Cd6HgSe7 in R3m, neutral Li interstitial, cell size N_atoms = 42 / vdW-DF3-opt2 / calculated gap between the highest occupied and lowest unoccupied levels: 0.000 eV
Ga3AlN3P in P3m1, neutral Ga vacancy (site 4 of 6), cell size N_atoms = 48 / mBEEF / DOS near E_F (about ±0.4 eV): 0.171 states/eV per atom
Cs2AgAuBr2Cl4 in Fmmm / DFT (PBEsol) / volume: 30 Å³ per atom
Sc3Hf5P8 in R-3m / DFT (PBEsol) / single-crystal elastic constant C33: 204.7 GPa / single-crystal elastic constant C44: 112.6 GPa / Poisson's ratio ν_H in the Hill approximation: 0.250
Zr2S3OI4 in P1 / r²SCAN+D3(BJ) / mixing enthalpy with respect to P-1 ZrS2I2 and P-1 ZrO2I2: -29.23 meV/atom
CaY2Se4 in Imma, (110) surface, 14.5 Å film / r2SCAN meta-GGA / E_vac − E_CBM: 3.5 eV
LaPbO2Cl in P21/m / HSE06 hybrid DFT / calculated widest gap in the density of states around E_F: 4.250 eV / calculated gap between the highest occupied and lowest unoccupied levels: 4.250 eV
K5AuP2 in P63/mmc, Cs substituting for K (next to 7 K and 4 P), 1 in 30 / HSE06 hybrid DFT / calculated widest gap in the density of states around E_F: 1.081 eV / calculated gap between the highest occupied and lowest unoccupied levels: 1.081 eV
Sb2AsS2, neutral Sb vacancy (3-fold site) in a sheet, cell size N_atoms = 30 / DFT (PBEsol) (remark: doubtful) / E_vac − E_F: 4.3 eV
MgZn5Ge3O12 in P1 / rigid-ion Morse (force field) / transverse elastic wave velocity in the polycrystal: 2.645 km/s / θ_D from elastic constants: 375.5 K
CeH2P2O6 in P-3m1, sheet, 2 layers / HSE06+D3 / calculated band gap: 3.4 eV
zinc-blende MgSe, Te on the Mg site, 1 out of 27 / HSE06 hybrid DFT (remark: doubtful: it includes the strain energy of another functional's geometry) / substitution energy E_sub: 4.3 eV
ReO2F3 in P21/c, W on the Re site, 1 out of 8 / r²SCANh (remark: doubtful) / calculated widest gap in the density of states around E_F: 2.963 eV
Ruddlesden-Popper Sr2TiO4, Mn on the Ti site, 1 out of 5 / PBEsol+DMFT / max. long-lived d moment (PM state): 2.948 μ_B / max. instantaneous d moment: 3.155 μ_B
ordered CdS0.25Se0.25Te0.5 in I-42m / r2SCAN meta-GGA / a: 6.302 Å / c-axis lattice parameter: 12.49 Å
LiPdH in P4/mmm, (110) face, 3.9 Å slab / DFT (PBEsol) / E_vac − E_F: 4.4 eV